| formula | symmetry | method | result |
|---|---|---|---|
| Zr5Pb3Sn | P63/mcm | r²SCAN | total DOS at the Fermi energy calculated with SOC 0.50 per eV per atom |
| orthorhombic LaAu₂In₄ | Pnma | r²SCAN | total DOS at the Fermi energy calculated with SOC 0.31 per eV per atom |
| tetragonal TaVPd | P4/nmm | r²SCAN | total DOS at the Fermi energy calculated with SOC 0.86 per eV per atom |
| tetragonal WNi₁₂Zn₃ | P4/mmm | r²SCAN | total DOS at the Fermi energy calculated with SOC 0.59 per eV per atom; spin-orbit-corrected cohesive energy E_coh 4.29 eV atom⁻¹ |
| cubic Rb₂LiEuI₆ | Fm3̄m | r²SCAN+rVV10 | total DOS at the Fermi energy calculated with SOC 0.67 per eV per atom |
| β-pyrochlore KOs₂O₆ | - | r²SCAN | total DOS at the Fermi energy calculated with SOC 0.33 per eV per atom; spin-orbit-corrected cohesive energy E_coh 5.04 eV atom⁻¹ |
| monoclinic La₆As₃TeSe₂ | C2/m | r²SCAN+rVV10 | total DOS at the Fermi energy calculated with SOC 0.41 per eV per atom |
| orthorhombic RhPt₆Cu₅ | Immm | r²SCAN | total DOS at the Fermi energy calculated with SOC 0.92 per eV per atom; spin-orbit-corrected cohesive energy E_coh 4.75 eV atom⁻¹ |
| rhombohedral MnPt₂Al₄ | R3̄m | r²SCAN | total DOS at the Fermi energy calculated with SOC 0.25 per eV per atom; spin-orbit-corrected cohesive energy E_coh 4.86 eV atom⁻¹ |
| tetragonal MnNi₂AuN | P4/mmm | r²SCAN | total DOS at the Fermi energy calculated with SOC 0.41 per eV per atom |
| Hf3Nb2Ir3 | P63/mcm | r²SCAN | total DOS at the Fermi energy calculated with SOC 0.85 per eV per atom; spin-orbit-corrected cohesive energy E_coh 7.05 eV atom⁻¹ |
| hexagonal HfIrGa | P6̄2m | r²SCAN | total DOS at the Fermi energy calculated with SOC 0.24 per eV per atom |
| tetragonal Nb₂IrAu | P4/mmm | r²SCAN | total DOS at the Fermi energy calculated with SOC 0.65 per eV per atom |
| monoclinic CuAgAuZn₃ | P2₁/m | r²SCAN | total DOS at the Fermi energy calculated with SOC 0.27 per eV per atom |
| tetragonal Ag₂InSbSe₄ | I4̄m2 | r²SCAN | total DOS at the Fermi energy calculated with SOC 0.23 per eV per atom |
| tetragonal Ba₂PtIn₇ | P4̄m2 | r²SCAN | total DOS at the Fermi energy calculated with SOC 0.44 per eV per atom |
| orthorhombic SrPtP₂ | Cmcm | r²SCAN | total DOS at the Fermi energy calculated with SOC 0.21 per eV per atom |
| rhombohedral NiTeF₂ | R3̄m | r²SCAN+U+rVV10 | total DOS at the Fermi energy calculated with SOC 0.25 per eV per atom |
| trigonal BiFeIrO₆ | P3̄1c | r²SCAN+U | total DOS at the Fermi energy calculated with SOC 0.36 per eV per atom |
| hexagonal Sc₃RhGa₃Sn₂ | P6̄2m | r²SCAN | total DOS at the Fermi energy calculated with SOC 0.28 per eV per atom |
| Y2TiIr3Si4 | P-4m2 | r²SCAN | total DOS at the Fermi energy calculated with SOC 0.59 per eV per atom; spin-orbit-corrected cohesive energy E_coh 6.08 eV atom⁻¹ |
| tetragonal La₅Sc₄Sn₄ | I4/m | r²SCAN | total DOS at the Fermi energy calculated with SOC 0.59 per eV per atom |
| tetragonal Sc₅PtAl₄ | P4/mmm | r²SCAN | total DOS at the Fermi energy calculated with SOC 0.38 per eV per atom; spin-orbit-corrected cohesive energy E_coh 4.60 eV atom⁻¹ |
| orthorhombic VW₂Mo₃ | Cmmm | r²SCAN | total DOS at the Fermi energy calculated with SOC 0.44 per eV per atom |